DFT results

Within transition-state theory on rev-vdW-DF2//r2SCAN+rVV10, the reaction O-Co(C5H5)* + H2O → O-Co(OH)* + CpH (co-reactant's ligand exchange; following O-H* + CoCp2 → O-Co(C5H5)* + CpH; the grafted Co is bonded to one O and one OH of the surface) on α-cristobalite SiO₂(101) terminated by 4.9 non-geminal single silanol groups per nm² (surface supercell of 1.63 nm²) (remark: r2SCAN+rVV10 missed its lab check on barriers; a spin crossing wasn't calculated; the products lie above the transition state; the reference surface isn't in its lowest form; the reference surface relaxed to a lower form) is found to have a log10(rate/s⁻¹) per free site from the gas at 1 Torr, 300 °C of -1.2 and a log10(rate/s⁻¹) per free site from the gas at 1 Torr, 400 °C of -0.7.

The reaction AsH3(g) → AsH2* + H* (dissociative adsorption) at the two atoms of one dimer (bare Si and bare Si) on bare Si(001)-(2×1) surface, biaxial strain +1.5% (surface supercell of 2.44 nm²) was studied in transition-state theory on RPBE//r2SCAN+rVV10 (remark: r2SCAN+rVV10 missed its lab check on barriers), where its log10(rate/s⁻¹) per free site from the gas at 1 Torr, 400 °C equals 1.6, its log10(rate/s⁻¹) per free site from the gas at 1 Torr, 600 °C equals 1.9, its log10(rate/s⁻¹) per free site from the gas at 1 Torr, 800 °C equals 2.1, its log10(rate/s⁻¹) per free site from the gas at 1 Torr, 1000 °C equals 2.2, its log10(k/s⁻¹) from the adsorbed state at 400 °C equals 9.4 and its log10(k/s⁻¹) from the adsorbed state at 600 °C equals 10.2.